Simulation summary

* perovskite cadmium metastannate, (100) surface, 8.4 Å film: LDA ionisation energy 6.7 eV
* monoclinic CrSeI (space group P2_1/m), 2D sheet, 2 layers: r2SCAN ionisation energy 5.6 eV
* Cs2AgIrCl6 (space group Fm-3m), (110) surface, 10.7 Å film: HSE06 ionisation energy 6.4 eV
* tetragonal InPt2Hf2Sb (space group I-42d), (110) surface, 4.5 Å film: r2SCAN ionisation energy 4.1 eV
* tetragonal LiNa2PSe4 (space group I-4), (100) surface, 7.1 Å film: AM05 ionisation energy 5.5 eV
* rhombohedral IrKS2 (space group R-3m), (11-20) surface, 9.3 Å film: mBEEF ionisation energy 3.7 eV
* orthorhombic Pb3TeO4I2 (space group Amm2), (010) surface, 11.4 Å film: LDA ionisation energy 6.6 eV
* monoclinic ZnSr2PAs (space group P2_1/m), (100) surface, 7.0 Å film: HISS ionisation energy 3.7 eV